Calculated properties

α-Al<sub>2</sub>O<sub>3</sub>, antimony-for-aluminum substitution (SbAl), charge-state-specific ground-state geometry | HSE06 (remark: the supercell may bias an open shell's anisotropy; not checked against measurements) | sensitivity of the defect formation energy to biaxial tensile strain in the (001) plane, charge state -1, electron chemical potential at the VBM: -653 meV/% | strain derivative of the defect formation energy under uniaxial tension along [100], charge state -1, Fermi level at the VBM: -229 meV/%
alpha-quartz SiO<sub>2</sub> (P3<sub>2</sub>21, no. 154), rhenium-for-silicon substitution (ReSi), charge-state-specific ground-state geometry | r2SCAN (remark: the supercell may bias an open shell's anisotropy; not checked against measurements) | sensitivity of the defect formation energy to biaxial tensile strain in the (001) plane, charge state +2, electron chemical potential at the VBM: 39 meV/% | strain derivative of the defect formation energy for uniaxial stress along [100] (tensile strain positive), charge state +2, E<sub>F</sub> at the VBM, minimum over defect orientations: 13 meV/% | formation energy change per unit tensile strain under [100] uniaxial stress, highest value over orientations, q = +2, E<sub>F</sub> at the valence band maximum: 23 meV/%
β-Si<sub>3</sub>N<sub>4</sub>, technetium-for-silicon substitution (TcSi), charge-state-specific ground-state geometry | HSE06 (remark: the supercell may bias an open shell's anisotropy; not checked against measurements) | sensitivity of the defect formation energy to biaxial tensile strain in the (001) plane, charge state +1, electron chemical potential at the VBM: -128 meV/% | strain derivative of the defect formation energy for uniaxial stress along [100] (tensile strain positive), charge state +1, E<sub>F</sub> at the VBM, minimum over defect orientations: -88 meV/% | formation energy change per unit tensile strain under [100] uniaxial stress, highest value over orientations, q = +1, E<sub>F</sub> at the valence band maximum: 6 meV/%
β-Ga<sub>2</sub>O<sub>3</sub>, manganese-for-gallium substitution (MnGa), charge-state-specific ground-state geometry | DD-r²SCAN (remark: the supercell may bias an open shell's anisotropy; not checked against measurements) | sensitivity of the defect formation energy to biaxial tensile strain in the (001) plane, charge state +1, electron chemical potential at the VBM: 64 meV/% | strain derivative of the defect formation energy under uniaxial tension along [100], charge state +1, Fermi level at the VBM: 21 meV/%
baddeleyite-type HfO<sub>2</sub>, carbon–carbon defect pair (CO–CO), charge-state-specific ground-state geometry | DD-r²SCAN (remark: the supercell may bias an open shell's anisotropy; not checked against measurements) | sensitivity of the defect formation energy to biaxial tensile strain in the (001) plane, charge state +1, electron chemical potential at the VBM: -68 meV/% | strain derivative of the defect formation energy under uniaxial tension along [100], charge state +1, Fermi level at the VBM: -42 meV/%
hexagonal La<sub>2</sub>O<sub>3</sub>, carbon-for-oxygen substitution (CO), charge-state-specific ground-state geometry | r2SCAN (remark: the supercell may bias an open shell's anisotropy; not checked against measurements) | formation energy sensitivity to equibiaxial tensile strain in the (001) plane for the defect with charge 0, ∂E<sub>form</sub>/∂ε: -47 meV/% | dE_f/dε for uniaxial stress ∥ [100] (ε > 0 in tension, q = 0, min. over orientations): -15 meV/% | maximum ∂E<sub>form</sub>/∂ε over orientations, uniaxial tension along [100] with lateral relaxation, charge state 0: 2 meV/%
monoclinic ZrO<sub>2</sub>, iron-for-zirconium substitution (FeZr), charge-state-specific ground-state geometry | r2SCAN (remark: the supercell may bias an open shell's anisotropy; not checked against measurements) | sensitivity of the defect formation energy to biaxial tensile strain in the (001) plane, charge state -2, electron chemical potential at the VBM: -64 meV/% | strain derivative of the defect formation energy under uniaxial tension along [100], charge state -2, Fermi level at the VBM: -89 meV/%
ZrHfO<sub>4</sub> (Pc, no. 7), vacancy–vacancy defect pair (VHf–VO), ordered phase of the alloy, minimum-energy defect configuration at each q | DD-r²SCAN (remark: the supercell may bias an open shell's anisotropy; not checked against measurements) | sensitivity of the defect formation energy to biaxial tensile strain in the (001) plane, charge state -3, electron chemical potential at the VBM: -66 meV/% | strain derivative of the defect formation energy under uniaxial tension along [100], charge state -3, Fermi level at the VBM: 42 meV/%